Simulation summary

Calculations on intermetallic AuIn2SnBi (space group No. 156) (+3% (0001) biaxial strain) with DFT (r2SCAN) yield a perpendicular strain ε_⊥ along the (0001) normal of -3.307 %.
With r²SCAN+D3(BJ), we obtain for Mo2S2SeTe (space group No. 156) (-2% (0001) biaxial strain) a perpendicular strain ε_⊥ along the (0001) normal of 0.846 %.
With DFT (r2SCAN), we obtain for the ruthenium iridium oxide Ru2IrO6 (space group No. 164) (-0.8% (0001) biaxial strain) a perpendicular strain ε_⊥ along the (0001) normal of 0.976 %.
Calculations on the indium aluminum nitride InAl5N6 (space group No. 156) (-3% (0001) biaxial strain) with DFT (r2SCAN) yield a perpendicular strain ε_⊥ along the (0001) normal of 1.548 %.
Calculations on GaIn5Sb5As (space group No. 156) (+1.5% (0001) biaxial strain) with DFT (r2SCAN) yield a perpendicular strain ε_⊥ along the (0001) normal of -0.955 %.
Calculations on intermetallic La2Fe17 (space group No. 166) (+2% (0001) biaxial strain) with DFT (PBEsol) yield a perpendicular strain ε_⊥ along the (0001) normal of -1.988 %.
Calculations on the titanium vanadium carbide Ti2V2C3 (space group No. 160) (+2% (0001) biaxial strain) with DFT (r2SCAN) yield a perpendicular strain ε_⊥ along the (0001) normal of -1.138 %.
With rVV10, we obtain for the titanium vanadium tin sulfide TiVSn2S8 (space group No. 164) (-3.6% (0001) biaxial strain) a perpendicular strain ε_⊥ along the (0001) normal of 2.804 %.
Calculations on Zn5Hg3S6Se2 (space group No. 156) (-1.6% (0001) biaxial strain) with DFT (r2SCAN) yield a perpendicular strain ε_⊥ along the (0001) normal of 1.084 %.
Calculations on ZrSe2O6 (space group No. 164) (+3% (0001) biaxial strain) with r²SCAN+D3(BJ) yield a perpendicular strain ε_⊥ along the (0001) normal of -4.398 %.
With DFT (r2SCAN), we obtain for NiB4 (space group R-3m) (-0.8% biaxial strain in the (0001) plane) a perpendicular strain ε_⊥ along the (0001) normal of 0.506 %.
Calculations on the palladium platinum germanide PdPtGe (space group No. 186) (+1.2% (0001) biaxial strain) with DFT (r2SCAN) yield a perpendicular strain ε_⊥ along the (0001) normal of -1.844 %.
Calculations on Sc2STe2 (space group No. 166) (-1.6% (0001) biaxial strain) with r²SCAN+rVV10 yield a perpendicular strain ε_⊥ along the (0001) normal of 0.780 %.
Calculations on MgHg5S2Te4 (space group P3m1) (+2.4% biaxial strain in the (0001) plane) with DFT (r2SCAN) yield a perpendicular strain ε_⊥ along the (0001) normal of -1.891 %.
With HSE06+D3, we obtain for Al6Te2Se3S (space group No. 156) (+1% (0001) biaxial strain) a perpendicular strain ε_⊥ along the (0001) normal of -0.577 %.
Calculations on the strontium gold arsenide SrAuAs (space group No. 187) (+2.4% (0001) biaxial strain) with DFT (r2SCAN) yield a perpendicular strain ε_⊥ along the (0001) normal of -1.181 %.
Calculations on C40 TaSi2 (space group P6422) (-1.5% biaxial strain in the (0001) plane) with DFT (r2SCAN) yield a perpendicular strain ε_⊥ along the (0001) normal of 0.545 %.
Calculations on Mg2LaAs2 (space group P-3m1) (+3% biaxial strain in the (0001) plane) with DFT (r2SCAN) yield a perpendicular strain ε_⊥ along the (0001) normal of -2.319 %.
Calculations on the calcium magnesium arsenide CaMg5As4 (space group No. 164) (+1% (0001) biaxial strain) with hybrid DFT (HSE06) yield a perpendicular strain ε_⊥ along the (0001) normal of -0.569 %.
With hybrid DFT (HSE06), we obtain for the zinc vanadium oxide Zn3V2O8 (space group No. 166) (-1% (0001) biaxial strain) a perpendicular strain ε_⊥ along the (0001) normal of 0.785 %.
Calculations on Zn3Be3S4Te2 (space group No. 156) (+0.75% (0001) biaxial strain) with hybrid DFT (HSE06) yield a perpendicular strain ε_⊥ along the (0001) normal of -0.333 %.
Calculations on the lanthanum platinum arsenide La2PtAs2 (space group No. 194) (-3% (0001) biaxial strain) with DFT (r2SCAN) yield a perpendicular strain ε_⊥ along the (0001) normal of 3.175 %.
Calculations on HgZn4S2Te3 (space group R3m) (-0.5% biaxial strain in the (0001) plane) with DFT (r2SCAN) yield a perpendicular strain ε_⊥ along the (0001) normal of 0.309 %.
Calculations on Mg4S2SeTe (space group No. 156) (+2% (0001) biaxial strain) with DFT (PBEsol) yield a perpendicular strain ε_⊥ along the (0001) normal of -2.444 %.